First-principles data

crystal; space group; method; cell volume per atom [Å3/atom]
Sc2I3; C2/m; r2SCAN+rVV10; 34.3